1. InGaZnO4 (amorphous, low density, 5.24 g/cm³), O atom (bonded to 1 In and 2 Ga at 1.82 to 2.05 Å), defect-free, quenched sample 5: r2SCAN with semicore states (remark: such values missed their lab check; a learned potential made the glass) quadrupole coupling C_Q of ¹⁷O 5.06 MHz
2. amorphous 1:3:2 indium-gallium-zinc oxide, O atom (bonded to 3 Ga at 1.86 Å), defect-free, quenched sample 1: HSE06 on r2SCAN geometries (remark: such values missed their lab check; a learned potential made the glass) quadrupole coupling C_Q of ¹⁷O 6.06 MHz
3. amorphous form of Ga2O3, O atom (bonded to 3 Ga; 2.12 Å from the defect) at interstitial H (charge -1; as a hydroxyl; nearest metals Ga at 2.3 Å, Ga at 2.5 Å, Ga at 2.6 Å, Ga at 2.9 Å and Ga at 3.2 Å): HSE06 on r2SCAN geometries (remark: such values missed their lab check; a learned potential made the glass; metals trap two of the electrons, and in HSE06 such forms are almost never as stable as charge +1; includes a lasting rearrangement of the glass) quadrupole coupling C_Q of ¹⁷O 5.26 MHz
4. a-In-Ga-O (cation ratio In:Ga = 1:1), O atom (bonded to 3 In and 1 Ga; 2.86 Å from the defect) at an O vacancy (charge 0; the missing O was bonded to 1 In and 2 Ga; nearest metals Ga at 1.4 Å, Ga at 1.6 Å, In at 2.6 Å, In at 3.8 Å and In at 3.9 Å): LAK on r2SCAN geometries (remark: such values missed their lab check; a learned potential made the glass) quadrupole coupling C_Q of ¹⁷O -2.94 MHz
5. a-In-Zn-O (cation ratio In:Zn = 1:3), O atom (bonded to 2 In and 2 Zn; 2.86 Å from the defect) at an O vacancy (charge 0; the missing O was bonded to 2 In and 1 Zn; nearest metals Zn at 1.6 Å, In at 1.9 Å, In at 2.3 Å, Zn at 2.7 Å and Zn at 3.1 Å): LAK on r2SCAN geometries (remark: such values missed their lab check; a learned potential made the glass; it may ionize in a larger cell) quadrupole coupling C_Q of ¹⁷O 1.16 MHz